Computed values

At the HSE06 level, near-interfacial V_O defect containing 2 added F atoms, a-Al₂O₃ on a-InGaZn₄O₇ (0.2 Å into the amorphous InGaZn4O7 from interface 2) (remark: one site in one model) shows a total spin magnetisation in charge state 0 of 0.00 μB.